DFT results

formula  symmetry  functional  surface energy [J/m²]
tetragonal Mo5Si3(301) slab  I4/mcm  r²SCAN  2.64
As2 La1 Mn2 Te2 Y1(110) slab  Pmm2  r2SCAN+rVV10  1.16
half-Heusler LiInSn(210) slab  -  r2SCAN+rVV10  0.77
Co7 Ti1(111) slab  Fm-3m  r²SCAN  2.39
Cs2 Eu1 F6 K1(100) slab  Fm-3m  r2SCAN+rVV10  0.40
F1 Nb1 O3 Sn1(100) slab  Pna2_1  r²SCAN  0.48
Al1 Mn1 O1 Ru1 Zr3(210) slab  F-43m  r²SCAN  2.15
C6 Fe2 Mn1 Y3(100) slab  Amm2  r²SCAN  1.67
B4 F16 K1 Rb3(211) slab  Pm  r²SCAN  0.19
Ir9 Mn1 Mo2(02-21) slab  R-3m  r2SCAN+rVV10  3.18
As2 Ba1 Fe2(103) slab  I4/mmm  r²SCAN  0.70
Bi1 Nb1 O6 Re1(01-15) slab  R3  r²SCAN  0.80